First-principles data

RPA@r2SCAN predicts that Ir2InCd in P4/mmm, #123 has an E_f of -0.01 eV/atom.